compound; symmetry; case; theory; remark; result
Mo2N; I41/amd; free-standing 0.93 nm diameter [100] nanowire, 24 atoms per repeat, as Mo16N8; RPBE on rescaled r²SCAN geometries; this method missed its lab check on elements' work functions; work function Φ 3.59 eV
Al3Ru2; I4/mmm; freestanding 0.87-nm-thick (110)-oriented thin film, 4-atomic-layer-thick film; PBEsol on rescaled r²SCAN geometries; this method missed its lab check on elements' work functions; work function Φ 4.66 eV
Ag; Fm-3m; freestanding 1.19-nm-thick (111)-oriented thin film, 5-atomic-layer slab, ordered Cl adsorption on the top side at a coverage of 6.9 × 10¹⁴ atoms/cm²; DFT (r2SCAN); this method missed its lab check on elements' work functions; WF (avg. of top and bottom faces) 5.24 eV
NbAs; I4_1md; freestanding 4.12-nm-thick (001)-oriented thin film, asymmetric slab of 28 atomic layers, Nb-terminated top surface; DFT (r2SCAN); "this method missed its lab check on elements' work functions; magnetic here, unlike the bulk, perhaps spuriously"; WF (avg. of top and bottom faces) 4.42 eV
O adsorbed on clean Ta(110), coverage 4.3 nm⁻²; -; 0.92 nm² supercell; RPBE//r²SCAN+rVV10; r2SCAN+rVV10 missed its lab check on level shifts; "Φ 4.11 eV; shift in work function (ΔΦ) caused by the surface modification -0.52 eV"
Ir; Fm-3m; free-standing 5.01 nm thick (100) film, 26 atomic layers; DFT (r2SCAN); this method missed its lab check on elements' work functions; work function Φ 5.65 eV
WSi2; I4/mmm; freestanding 3.12-nm-thick (001)-oriented thin film, 24 atomic layers thick, Si surface and W subsurface layers on each side, 1.29 Å apart before relaxation; DFT (r2SCAN); this method missed its lab check on elements' work functions; work function Φ 4.57 eV
AlNb3; Pm-3n; freestanding [100]-oriented nanowire, 0.59 nm in diameter,, 8-atom Al2Nb6 repeat unit; DFT (r2SCAN); "this method missed its lab check on elements' work functions; magnetic here, unlike the bulk, perhaps spuriously"; work function Φ 3.73 eV
AlMo3; Pm-3n; freestanding [110]-oriented nanowire, 0.81 nm in diameter,, 24-atom Al6Mo18 repeat unit; PBEsol on rescaled r²SCAN geometries; this method missed its lab check on elements' work functions; work function Φ 3.67 eV
Ti; P6_3/mmc; freestanding [10-10]-oriented nanowire, 0.42 nm in diameter,, 4 atoms per unit cell; PBEsol on rescaled r²SCAN geometries; this method missed its lab check on elements' work functions; work function Φ 3.29 eV
F adsorbed on clean Cu(100), coverage 1.0 nm⁻²; -; 1.01 nm² supercell; r²SCAN+rVV10; this method missed its lab check on level shifts; "Φ 4.89 eV; shift in work function (ΔΦ) caused by the surface modification 0.30 eV"
CH3 adsorbed on the θ-phase CuAl2 (101) surface, Al/Cu-terminated; -; supercell area of 1.41 nm²; rev-vdW-DF2; -; "work function at an adsorbate density of 0.7 nm⁻² 4.54 eV; average QTAIM (Bader) charge per adsorbate at 0.7 nm⁻² -0.68 e; work function at an adsorbate density of 2.8 nm⁻² 4.31 eV; average QTAIM (Bader) charge per adsorbate at 2.8 nm⁻² -0.68 e; work function at an adsorbate density of 4.3 nm⁻² 4.09 eV; average QTAIM (Bader) charge per adsorbate at 4.3 nm⁻² -0.68 e"
Al3Zr; I4/mmm; free-standing 0.62 nm diameter [100] nanowire, D023 structure, 7 atoms per repeat, as Al5Zr2; DFT (r2SCAN); "this method missed its lab check on elements' work functions; magnetic here, unlike the bulk, perhaps spuriously"; work function Φ 3.98 eV
CH3O-covered Al-terminated Ni2Al3(10-11); -; supercell area of 1.21 nm²; rev-vdW-DF2; "the surface itself rearranges; may be far too high, as forms that rebuild the surface were set aside"; "work function at an adsorbate density of 11.6 nm⁻² 2.33 eV; average QTAIM (Bader) charge per adsorbate at 11.6 nm⁻² -0.91 e"
NH-covered Rh(100); -; supercell area of 1.16 nm²; rev-vdW-DF2; lies above a mixture of thinner and denser layers in rev-vdW-DF2; "work function at an adsorbate density of 8.6 nm⁻² 3.08 eV; average QTAIM (Bader) charge per adsorbate at 8.6 nm⁻² -0.56 e"
AlTi; P4/mmm; freestanding 1.83-nm-thick (110)-oriented thin film, slab of 13 atomic layers with two Al-terminated surfaces, Miller indices based on the 4-atom cell; DFT (r2SCAN); "this method missed its lab check on elements' work functions; magnetic here, unlike the bulk, perhaps spuriously"; work function Φ 4.15 eV
Al3Pt2; P-3m1; freestanding [10-10]-oriented nanowire, 0.44 nm in diameter,, 7-atom Al4Pt3 repeat unit; RPBE on rescaled r²SCAN geometries; "this method missed its lab check on elements' work functions; partly reconstructed from the ideal cut; counted from a Fermi level inside its gap"; work function Φ 3.85 eV
Al2Pt; Fm-3m; freestanding [100]-oriented nanowire, 0.94 nm in diameter,, 24-atom Al16Pt8 repeat unit; RPBE on rescaled r²SCAN geometries; this method missed its lab check on elements' work functions; work function Φ 3.98 eV
Al3Cu2; P-3m1; freestanding 0.5-nm-thick (0001)-oriented thin film, 5 atomic layers thick, Al surface and Cu subsurface layers on each side, 0.95 Å apart before relaxation; DFT (r2SCAN); this method missed its lab check on elements' work functions; work function Φ 4.42 eV
Ta2Si; I4/mcm; freestanding [001]-oriented nanowire, 0.85 nm in diameter,, 18-atom Ta12Si6 repeat unit; PBEsol on rescaled r²SCAN geometries; this method missed its lab check on elements' work functions; work function Φ 3.96 eV
F-covered (30.6 per nm²) rearranged C54-TiSi2(001), starting from the bare surface; -; 1.57 nm² supercell; r²SCAN+rVV10; a rebuilt layer, which a real surface needn't reach; "Φ 5.63 eV; shift in work function (ΔΦ) caused by the surface modification 1.12 eV"
Ta2N; P-3m1; freestanding 2.94-nm-thick (0001)-oriented thin film, 18 atomic layers thick, Ta surface and N subsurface layers on each side, 1.26 Å apart before relaxation; PBEsol on rescaled r²SCAN geometries; this method missed its lab check on elements' work functions; work function Φ 4.99 eV
I adsorbed on clean W(110), coverage 7.1 nm⁻²; -; 0.85 nm² supercell; RPBE//r²SCAN+rVV10; r2SCAN+rVV10 missed its lab check on level shifts; "Φ 3.69 eV; shift in work function (ΔΦ) caused by the surface modification -0.96 eV"
Cl adsorbed on clean Ru(10-10), coverage 2.2 nm⁻²; -; 0.92 nm² supercell; rev-vdW-DF2//r²SCAN+rVV10; "its electronic state is in doubt; r2SCAN+rVV10 missed its lab check on level shifts; r2SCAN+rVV10's magnetism here may be an artefact"; "Φ 5.31 eV; shift in work function (ΔΦ) caused by the surface modification 0.30 eV"